Calculated properties

In-Ga-Zn oxide (amorphous, 2:1:3 metal atomic ratio), O atom (bonded to 2 In and 1 Zn; 3.75 Å from the defect) at an O vacancy holding two H (charge 0; as two H on metals; the missing O was bonded to 2 In and 2 Zn; nearest metals In at 2.2 Å, In at 2.2 Å, Zn at 2.4 Å, Zn at 3.1 Å and Zn at 3.1 Å) by HSE06 on r2SCAN geometries (remark: such values missed their lab check; a learned potential made the glass) → ¹⁷O quadrupole coupling constant (C_Q) 5.28 MHz
β-Si₃N₄(0001) covered with NH₂ (6.0 nm⁻²) and NH (6.0 nm⁻²), band of the rock of NH2 bonded to Si (one mode per cell) at the reacting site after the step N-H* + HfCl4 → N-HfCl3* + HCl, supercell cross-section 1.5 nm² by DFT (PBEsol) (remark: not checked against measurements; the product may have lower forms; less sure, as it couples to atoms that were held; rough, from few k-points) → infrared intensity per cell, sum of the two in-plane polarizations 280 km/mol
ordered Hf₀.₅Zr₀.₅O₂ (No. 7), Sr_Hf-Ta_Hf complex, polar orthorhombic phase, Hf and Zr in alternate (001) planes, charge -2, spin 1/2, about C1 symmetry, nucleus: Zr with 7 O at 2.07 to 2.23 Å, 3.44 Å from the atom with the most spin by DD-PBE0 on HSE06 geometries → spin-up minus spin-down electron count in the atom's Voronoi cell 0.012 electrons
4H-SiC (P63mc), B on Si's site next to Mg on Si's site, 4H polytype, charge +1, spin 1, on the quasi-cubic site of Si and the quasi-cubic site of Si, about C1 symmetry, nucleus: C with 4 Si at 1.88 to 1.90 Å, 2.93 Å from the atom with the most spin by r2SCAN on HSE06 geometries → spin-up minus spin-down electron count in the atom's Voronoi cell 0.060 electrons
hydroxylated α-cristobalite SiO₂(101) (single silanols, 4.9 OH/nm²), reaction O-AlMe2* + glycol → O-AlMe(OCH2CH2OH)* + CH4 (co-reactant's ligand exchange; following O-H* + AlMe3 → O-AlMe2* + CH4; the grafted Al is bonded to one O and one OH of the surface), slab area 1.63 nm² per cell by transition-state theory on HSE06-D3(BJ)//r2SCAN+rVV10 (remark: r2SCAN+rVV10 missed its lab check on barriers) → log10(k/s⁻¹) from the adsorbed state at 100 °C 2.0, log10(k/s⁻¹) from the adsorbed state at 200 °C 4.1, log10(k/s⁻¹) from the adsorbed state at 300 °C 5.4, log10(k/s⁻¹) from the adsorbed state at 400 °C 6.3
Hf₀.₅Zr₀.₅O₂ (polar orthorhombic, No. 29) doped with Mg and Ta on 6.25% and 12.5% of the cation sites respectively, zero external stress, single Hf₁₃Zr₁₃Ta₄Mg₂O₆₄ SQS cell, lowest-lying free (unconstrained) switching path found, 32-f.u. cell by r2SCAN+rVV10 → average volume per cation in the transition-state structure 33.40 Å3, calculated E_g (at the transition state) 4.12 eV
Ta(110) with 3.3 F per nm² on its terrace, etch step *TaF3 + *F → TaF4(g) (the Ta is an adatom, and takes F from the terrace), 1.23 nm² cell by r2SCAN+rVV10 → q_TS(F) of the reacting atom (Bader) -0.73 e
adsorbate-free MgO(100), ordered monolayer of the thiol C6H6S (R-SH → RS* + H*, R = phenyl, H* on a surface anion), coverage 3.25 molecules nm⁻², 2 per surface cell by rev-vdW-DF2 (remark: this kind of calculation missed its lab check; such changes were mostly too negative; protons moved, so the layer isn't quite the equation's product) → work function change upon coating (vacuum level shift, no band bending) 0.54 eV
SiO₂-covered Si(001) strained by 1.5% in biaxial compression, Si atom (bonded to 3 Si at 2.34 to 2.40 Å; 3.5 Å from the defect's centre; 7.6 Å into the Si from the interface) at a Si vacancy (charge -2; 7.7 Å into the Si from the interface) in a stack by HSE06 ΔSCF (remark: atoms' shifts narrowly missed their lab check; one small model of the interface; the frozen core made Si's shifts 12% too large in test molecules) → ΔBE(Si 2p) vs. the interior mean of defect-free Si -1.06 eV
hydroxylated Al₂O₃(0001) of the α phase, with 15.3 bridging OH groups per nm², reaction O-H* + Nb(OEt)5 → O-Nb(OEt)4* + EtOH (first ligand exchange), slab area 1.37 nm² per cell by r2SCAN+rVV10 → post-reaction HOMO level of the slab relative to E_vac (any gaseous by-product removed) -5.08 eV, position of the reacted slab's lowest empty electronic state relative to E_vac after release of any product gas -1.43 eV, Δμ_⊥ per cell after the step vs. the surface before it (positive outward, any gas product removed) 0.37 e Å
second transition state in the aqueous cleavage of the Si-O bond of Si(OH)3-OGe(OH)3 (a cluster model of SiGe's oxide) by F⁻ with NH4⁺, 3 further explicit waters, etchant at 1 mol/L, its parts already together, associative path; at this point: Si-O breaks by B3LYP-D4/C-PCM → Si–O distance to the leaving group 2.346 angstrom, magnitude of the imaginary wavenumber 89 cm-1
the aqueous cleavage of the Si-O bond of Si(OH)3-OSi(NH2)3 (a cluster model of silicon oxynitride) by HF2⁻, 3 further explicit waters, etchant at 1 mol/L, associative path by PBE0-D3(BJ)/SMD//B3LYP-D4 (remark: this method missed its lab check) → maximum Gibbs energy rise from the reactants or any minimum to a later transition state at 25 °C 50.6 kJ/mol, lg(k/s⁻¹) per bond from Eyring theory at 25 °C and c(etchant) = 1 mol/L 3.9
V on Si's site with added H near the interface of nitrided SiO2 on the polar faces of 4H-SiC, 4H-SiC (0001) Si-face/SiO₂ after nitridation, interface 1, 3.1 Å into the 4H-SiC by HISS (remark: one site in one model; not checked against measurements) → dissociation energy for release of a free H atom, defect charge q = +1 in both initial and final states 2.43 eV, dissociation energy for release of a free H atom, defect charge q = 0 in both initial and final states 1.83 eV, dissociation energy for release of a free H atom, defect charge q = -1 in both initial and final states 0.66 eV, energy released on capture of an isolated hydrogen atom from vacuum (E_F − E_V = 0 in 4H-SiC) 3.03 eV, energy cost of removing the bound H as a free atom with E_F at mid-gap of 4H-SiC 1.74 eV, E_bind(H) (isolated-atom reference, exothermic positive, E_F = E_CBM of 4H-SiC) 1.88 eV
transition state for the protolysis reaction Al(CH₃)₂Cl + CH₃C(O)OH → Al(CH₃C(O)O)(CH₃)₂ + HCl in the gas phase, via the spin-singlet route by ωB97X-D3(BJ) → magnitude of the imaginary wavenumber 172 cm-1, Hirshfeld partial charge summed over the first reactant's atoms 0.10 e
bare Ir(111) surface, band of the symmetric C-H stretch of CH2 bonded to C and Ir (one mode per cell) at the reacting site after the step Pt(MeCp)Me3 → C9H15Pt* + H* (Pt(MeCp)Me3 dissociates at a C-H bond of the ring's methyl), supercell cross-section 1.0 nm² by rev-vdW-DF2 (remark: the product may have lower forms) → mean internuclear distance r of the bonds taking part in the stretch 1.098 angstrom
H-covered Ge(110) with one adatom bound to each topmost Ge, etch step (*Ge)(*GeH)2GeH + Br(g) → (*Ge)(*GeH)2Ge• + HBr(g) (Br• taking H), supercell cross-section 1.36 nm² by HSE06-D3(BJ)//r2SCAN+rVV10 (remark: this method missed its lab check on barriers; a barrierless path may exist; a higher saddle may lie on the way; a lower path may exist; its electronic state is in doubt; other bonds change too; semilocal DFT tends to lower or remove radicals' barriers; the etchant has already bound at the start; the saddle covers only part of the step; the saddle may be that of another motion) → reverse barrier from the adsorbed products 0.67 eV